First-principles data

crystal, space group, system, theory, remark, result, observed
Y-Ni-Cu compound YNiCu, P6̄m2, -, HISS, -, min. optical phonon freq. at Γ (imag. as negative) 113.1 1/cm, -
Ga₃Al₂N₅ (gallium aluminum nitride), I4̄m2, at 4 GPa, PBEsol, -, "min. optical phonon freq. at Γ (imag. as negative) 138.3 1/cm; lattice thermal conductivity at 300 K, averaged over x, y and z 107.4 W/m-K; basal-plane (⊥ c) lattice thermal conductivity at T = 300 K 128.4 W/m-K; κl,avg (300 K, no isotope scattering) 117.7 W/m-K", "Al0.4Ga0.6N (alloy, P63mc): thermal conductivity = 25 W/(m K) (300 K, 0.7 um thick HVPE film on sapphire, 3-omega)"
MgZn3S2Te2, Pm, -, r2SCAN, -, min. optical phonon freq. at Γ (imag. as negative) 40.83 1/cm, -
CaCdO₂ (calcium cadmium oxide), P4/mmm, -, r2SCAN, -, min. optical phonon freq. at Γ (imag. as negative) 136.5 1/cm, -
Ir-Zn-Zr-Al compound Ir₆Zn₃ZrAl₂, Immm, +0.75% biaxial strain in the (100) plane, PBEsol, -, min. optical phonon freq. at Γ (imag. as negative) 84.14 1/cm, -
spinel MgV2O4, Fd-3m, "+3% biaxial strain in the (001) plane, other dimensions held", PBEsol, not the ground state, min. optical phonon freq. at Γ (imag. as negative) -69.30 1/cm, -
Nb-Mn compound Nb₄Mn, I4/m, +3% biaxial strain in the (001) plane, PET-MAD-S 1.6 (machine-learned potential), -, min. optical phonon freq. at Γ (imag. as negative) 131.2 1/cm, -
Ni₂B (dinickel boride), P6₃/mmc, -, PET-OMat-S (machine-learned potential), -, min. optical phonon freq. at Γ (imag. as negative) 76.24 1/cm, -
wurtzite indium arsenide, P6₃mc, -, LDA, -, min. optical phonon freq. at Γ (imag. as negative) 39.12 1/cm, -
Mg-Pd-In compound Mg₅PdIn, P4/mmm, -, PBEsol, -, min. optical phonon freq. at Γ (imag. as negative) 95.27 1/cm; 300 K lattice-scattering resistivity in the basal plane 6.442 μΩ-cm; c-axis resistivity due to electron-phonon scattering at 300 K 8.353 μΩ-cm; e-ph coupling constant 0.251; electronic mean free path at T = 300 K 19.54 nm, -
CSe₂TaTi, P3m1, -, r2SCAN+D3(BJ), -, min. optical phonon freq. at Γ (imag. as negative) 99.85 1/cm, -
wurtzite ZnS, P63mc, +2.25% shear strain between [1-100] and [0001], PET-OMat-S+D3(BJ) (machine-learned potential), -, min. optical phonon freq. at Γ (imag. as negative) 69.43 1/cm, -
CaZrZnGa, F-43m, -, PBEsol, -, min. optical phonon freq. at Γ (imag. as negative) 125.7 1/cm; electronic mean free path at T = 300 K 2.686 nm, -
Ta2O5, Cmmm, "+2.4% biaxial strain in the (010) plane, other dimensions held", PBEsol, -, min. optical phonon freq. at Γ (imag. as negative) -228.1 1/cm; average ε∞ 5.596; long-wavelength index of refraction (isotropic average) 2.366, "unstrained Ta2O5 (phase not stated): electronic permittivity = 4.8, refractive index = 2.28 (at 400 nm)"
KScC2O6, R-3, -, r2SCAN, -, min. optical phonon freq. at Γ (imag. as negative) 108.5 1/cm; average ε∞ 2.764; long-wavelength index of refraction (isotropic average) 1.663; double refraction (ne − no) -0.257, -
GaBiO₄ (gallium bismuth oxide), Cmmm, +4.5% shear strain between [100] and [001], MACE-MPA-0 (machine-learned potential), -, min. optical phonon freq. at Γ (imag. as negative) 111.5 1/cm, -
orthorhombic LaGaO3, Pnma, -, PBEsol, -, min. optical phonon freq. at Γ (imag. as negative) 75.14 1/cm, -
B₂BrI₅, Pm, at 4 GPa, r2SCAN+D3(BJ), -, min. optical phonon freq. at Γ (imag. as negative) 46.26 1/cm, -
ScInN₂ (scandium indium nitride), R3̄m, -, PET-MAD-S 1.6 (machine-learned potential), -, "min. optical phonon freq. at Γ (imag. as negative) 155.7 1/cm; lattice thermal conductivity at 300 K, averaged over x, y and z 15.51 W/m-K; basal-plane (⊥ c) lattice thermal conductivity at T = 300 K 16.87 W/m-K; lattice thermal conductivity in the c direction at 300 K 12.78 W/m-K; κl,avg (300 K, no isotope scattering) 15.52 W/m-K", -
Ta-Pd compound TaPd₂, Immm, "-2.25% biaxial strain in the (100) plane, other dimensions held", SevenNet-l3i5 (machine-learned potential), -, min. optical phonon freq. at Γ (imag. as negative) 109.2 1/cm, -
FeB (iron monoboride), Cmcm, +4.5% shear strain between [100] and [001], PBEsol, -, min. optical phonon freq. at Γ (imag. as negative) 226.2 1/cm, -
GaAl3PAs3, Cm, -, r2SCAN, -, min. optical phonon freq. at Γ (imag. as negative) 74.83 1/cm; average ε∞ 8.631; long-wavelength index of refraction (isotropic average) 2.938, -
TaNbP₂ (tantalum niobium phosphide), Pmm2, -0.75% biaxial strain in the (010) plane, PET-OMat-S (machine-learned potential), -, min. optical phonon freq. at Γ (imag. as negative) 79.03 1/cm, -
Pt2Mo-type Ni₂V, -, -, PET-OMAD-S (machine-learned potential), -, min. optical phonon freq. at Γ (imag. as negative) 186.3 1/cm, -